DFT results

## a-GaZnO (Ga:Zn = 2:1), O atom (bonded to 2 Ga and 1 Zn at 1.79 to 1.97 Å), no defects, quench #7
LAK on r²SCAN geometries results
remark: such values missed their lab check; a learned potential made the glass; the sign means little, as η is near 1
quadrupole coupling C_Q of ¹⁷O: 4.83 MHz

## a-InGaO (In:Ga = 1:5), O atom (bonded to 3 Ga; to 2 Ga without the defect; 3.98 Å from the defect) at interstitial H (charge +1; as a hydroxyl; nearest metals Ga at 2.5 Å, Ga at 2.6 Å, In at 2.8 Å, Ga at 2.8 Å and Ga at 2.8 Å)
HSE06 on r²SCAN geometries results
remark: such values missed their lab check; a learned potential made the glass; includes a lasting rearrangement of the glass
quadrupole coupling C_Q of ¹⁷O: 5.34 MHz

## a-InZnO (In:Zn = 2:1), O atom (bonded to 3 In and 1 Zn; 3.39 Å from the defect) at interstitial H (charge -1; as a hydroxyl; nearest metals In at 2.5 Å, Zn at 2.5 Å, In at 2.6 Å, In at 2.7 Å and In at 3.0 Å)
LAK on r²SCAN geometries results
remark: such values missed their lab check; a learned potential made the glass; it may ionize in a larger cell; metals trap two of the electrons, and in HSE06 such forms are almost never as stable as charge +1
quadrupole coupling C_Q of ¹⁷O: -1.72 MHz

## amorphous Ga-Zn oxide (Ga:Zn = 5:1), O atom (bonded to 2 Ga and 1 Zn; 3.14 Å from the defect) at an O vacancy holding one H (charge +1; as H on metal; the missing O was bonded to 3 Ga; nearest metals Ga at 1.8 Å, Ga at 1.8 Å, Ga at 2.0 Å, Zn at 2.9 Å and Ga at 3.0 Å)
LAK on r²SCAN geometries results
remark: such values missed their lab check; a learned potential made the glass
quadrupole coupling C_Q of ¹⁷O: 5.34 MHz

## amorphous Ga-Zn oxide (Ga:Zn = 1:1), O atom (bonded to 2 Ga and 1 Zn; 2.68 Å from the defect) at interstitial H (charge -1; as a hydroxyl; nearest metals Zn at 2.4 Å, Ga at 2.4 Å, Zn at 2.4 Å, Zn at 2.6 Å and Ga at 3.2 Å)
HSE06 on r²SCAN geometries results
remark: such values missed their lab check; a learned potential made the glass; metals trap two of the electrons; includes a lasting rearrangement of the glass
quadrupole coupling C_Q of ¹⁷O: 5.28 MHz

## a-InGaO (In:Ga = 1:2), O atom (bonded to 3 Ga at 1.84 to 1.92 Å), no defects, quench #3
r²SCAN with semicore states results
remark: such values missed their lab check; a learned potential made the glass
quadrupole coupling C_Q of ¹⁷O: 7.05 MHz

## a-InGaO (In:Ga = 2:1), O atom (bonded to 2 In and 1 Ga at 1.86 to 2.11 Å), no defects, quench #8
LAK on r²SCAN geometries results
remark: such values missed their lab check; a learned potential made the glass
quadrupole coupling C_Q of ¹⁷O: 3.27 MHz

## amorphous In-Ga-Zn oxide (In:Ga:Zn = 1:4:1), O atom (bonded to 1 In, 2 Ga and 1 Zn; 3.94 Å from the defect) at an O vacancy holding one H (charge -1; as H on metal; the missing O was bonded to 1 In, 2 Ga and 1 Zn; nearest metals Zn at 2.1 Å, In at 2.2 Å, Ga at 2.2 Å, Ga at 2.8 Å and Zn at 3.1 Å)
LAK on r²SCAN geometries results
remark: such values missed their lab check; a learned potential made the glass; it may ionize in a larger cell; metals trap two of the electrons, and in HSE06 such forms are almost never as stable as charge +1; the sign means little, as η is near 1
quadrupole coupling C_Q of ¹⁷O: 1.30 MHz